Calculated properties

Formula & Space group & Theory & Remark & Magnetic moment [μB per atom] \\
\hline
Ti$_{12}$Cs$_{23}$O$_{35}$ & P1, triclinic & hybrid DFT (HSE06) & the magnetic order is undecided & 0.01 \\
Cr$_3$V$_2$Si & Cmmm, orthorhombic & DFT (r2SCAN) & - & 0.60 \\
Li$_3$Te$_2$ & P$\bar{3}$m1, trigonal & DFT (r2SCAN) & - & 0.00 \\
AuAlSi2 & P4/nmm & DFT (r2SCAN) & - & 0.00 \\